Formula & Symmetry & Theory & Remark & Electron effective mass [m_e] \\
\hline
rubidium potassium thallium iodide (Rb$_2$KTlI$_4$) & P2/m & DFT-PBEsol & doubtful & 0.48 \\
InAlGaAs$_2$Sb & Cm & DFT-HSE06 & doubtful: the gap is so narrow that the bands may be inverted & 0.05 \\
KCdF$_2$Br & P4/mmm & rSCAN & - & 0.36 \\
Hf$_2$TiSeS$_5$ & Cm & rev-vdW-DF2 & doubtful & 0.72 \\